DFT results

crystal & space group & case & functional & remark & vacuum work function [eV] \\
\hline
Ni$_2$Co$_3$Ir & P3m1 & (11$\bar{2}$0) surface plane, 3.8 Å film & HISS & - & 4.40 \\
SnRh$_2$Ti & I4/mmm & (1 0 0) surface plane, 4.1 Å film & hybrid DFT (HSE06) & - & 4.38 \\
GaCu$_2$Y$_2$ & Cmmm & (1 1 0) surface plane, 11.6 Å film & DFT (r2SCAN) & - & 3.02 \\
V$_3$C & Pnma & (0 1 0) surface plane, 9.8 Å film & r2SCAN+rVV10 & - & 4.13 \\
PdRh$_2$Ti$_3$ & P4/mmm & (1 0 1) surface plane, 11.2 Å film & DFT (r2SCAN) & - & 3.99 \\
NbRhAl2 & P4/mmm & (110) surface, 4.1 Å film & hybrid DFT (HSE06) & - & 4.26 \\
Cu$_2$Ag$_3$ & I4/mmm & (1 1 0) surface plane, 5.9 Å film & hybrid DFT (HSE06) & - & 4.24 \\
PtIr & - & (001) thin film, about 8 Å thick, with Co for the outermost Ir & DFT-LDA & - & 5.17 \\
Pt5PdGe2Si & Amm2 & (010) surface, 11.4 Å film & DFT (r2SCAN) & - & 4.98 \\
Co$_5$Fe & P4/mmm & (1 0 1) surface plane, 14.3 Å film & HSE12 & doubtful: the run may have ended in a false, metastable or unconverged electronic or spin state & 4.42 \\
SnPdZr & Pnma & (0 1 0) surface plane, 4.5 Å film & hybrid DFT (HSE06) & - & 4.46 \\
InRh$_2$Ba & R$\bar{3}$m & (11$\bar{2}$0) surface plane, 9.2 Å film & DFT (r2SCAN) & - & 3.30 \\
ordered Ta$_{0.8}$Nb$_{0.2}$ & I4/m & (0 0 1) surface plane, 6.6 Å film & r2SCAN+SOC & - & 3.79 \\
FePtNi & - & (100) film, about 8 Å thick (on the ordered crystal's own axes), with Mn for the outermost Fe & hybrid DFT (HSE06) & - & 4.47 \\
AlCo$_2$Zr & Fm$\bar{3}$m & (1 1 0) surface plane, 6.4 Å film & hybrid DFT (HSE06) & doubtful & 3.78 \\
Ga$_5$Co$_6$Fe & Cmmm & (0 1 0) surface plane, 12.1 Å film & DFT (PBEsol) & - & 4.86 \\